Computed values

PET-MAD-S 1.6 (machine-learned potential) predicts that the (11-20) surface of HfNbCN (space group P3m1) (7.8 Å film) has a surface energy per unit area of 3.15 J/m^2. HSE predicts that the (100) surface of YbFe2Ge2 (space group I4/mmm) (3.9 Å film) (remark: doubtful: it includes the strain energy of another functional's geometry) has a surface energy per unit area of 1.15 J/m^2. HISS predicts that the trigonal CsKCd$_{2}$Sb$_{2}$ (11-20) surface (space group P-3m1, trigonal) (9.6 Å slab) (remark: doubtful: it includes the strain energy of another functional's geometry) has a surface energy per unit area of 0.40 J/m^2. vdW-DF-cx gives the orthorhombic Nb$_{3}$N (100) surface (space group Pnma, orthorhombic) (8.2 Å slab) (remark: doubtful: it includes the strain energy of another functional's geometry) a surface energy per unit area of 2.69 J/m^2. r²SCAN+D3(BJ) gives the monoclinic Ba$_{2}$Bi$_{2}$O$_{2}$Te$_{3}$ (010) surface (space group C2/m, monoclinic) (4.3 Å slab) a surface energy per unit area of 0.48 J/m^2. HSE predicts that the tetragonal WRu$_{3}$ (100) surface (space group I4/mmm, tetragonal) (3.8 Å slab) (remark: doubtful: it includes the strain energy of another functional's geometry) has a surface energy per unit area of 3.25 J/m^2. GGA-PBEsol predicts that the tetragonal Pd$_{7}$CuP$_{2}$ (100) surface (space group I4/mmm, tetragonal) (5.8 Å slab) has a surface energy per unit area of 1.45 J/m^2. PET-OMat-S (machine-learned potential) predicts that the orthorhombic CaPtAs (110) surface (space group Pmc2$_{1}$, orthorhombic) (11.7 Å slab) has a surface energy per unit area of 0.91 J/m^2. GGA-PBEsol predicts that the orthorhombic Co$_{6}$Ga$_{5}$Al (010) surface (space group Cmmm, orthorhombic) (6.0 Å slab) has a surface energy per unit area of 1.83 J/m^2. HISS gives the (11-20) surface of Mo3Ru5 (space group P-6m2) (5.5 Å film) (remark: doubtful: it includes the strain energy of another functional's geometry) a surface energy per unit area of 3.11 J/m^2. r²SCAN predicts that the (110) surface of TaRuCoZn (space group F-43m) (8.5 Å film) has a surface energy per unit area of 2.65 J/m^2. r²SCAN+SOC gives the (0001) surface of Pd3AuBi2Sb6 (space group R-3) (7.4 Å film) (remark: doubtful: it includes the strain energy of another functional's geometry) a surface energy per unit area of 0.81 J/m^2.